Simulation summary

Task: estimate the PBEsol result for a random distribution of aluminum vacancies in cubic RuAl (ruthenium aluminide) [Pm3̄m] (defect concentration 6% on the Al sublattice, 2.8 per 100 sites overall, FM starting configuration) (remark: relaxed without spin).
Answer: average magnitude of the atomic magnetic moments 0.00 Bohr magnetons and max. abs. site magnetic moment 0.01 Bohr magnetons

Task: estimate the LDA on PBEsol geometries result for randomly placed Mn atoms on Ru sites in Ru [P63/mmc] (12.0 per 100 lattice sites, begun with parallel moments).
Answer: average magnitude of the atomic magnetic moments 0.00 Bohr magnetons and max. abs. site magnetic moment 0.05 Bohr magnetons

Task: estimate the r²SCAN on PBEsol geometries result for antisite disorder in Al3Ti [I4/mmm] (D022 structure, long-range order parameter 0.89, where 1 is ordered and 0 random, begun with parallel moments) (remark: this functional tends to overestimate metals' moments; relaxed without spin).
Answer: average magnitude of the atomic magnetic moments 0.01 Bohr magnetons and max. abs. site magnetic moment 0.58 Bohr magnetons

Task: estimate the LDA on PBEsol geometries result for a random distribution of interstitial carbon in cubic CoSi (cobalt monosilicide) [P2₁3] (concentration of 12.0 per 100 lattice sites, magnetic moments initialized parallel) (remark: the interstitials may not be on their most stable site; the lattice partly rebuilt itself on relaxing; a cell changed shape, which a film might not allow; not fully relaxed).
Answer: average magnitude of the atomic magnetic moments 0.00 Bohr magnetons and max. abs. site magnetic moment 0.02 Bohr magnetons